Fe-Co-Pd compound Fe5Co3Pd2 [P4/mmm, No. 123] | PET-OMat-S (machine-learned potential) (remark: without LO-TO splitting) | highest optical phonon frequency at Γ: 268 cm^-1
HfNi2As2 (hafnium nickel arsenide) [P-3m1, No. 164] | MACE-MPA-0 (machine-learned potential) | lowest zone-centre optic mode frequency (negative when imaginary): 80.08 cm^-1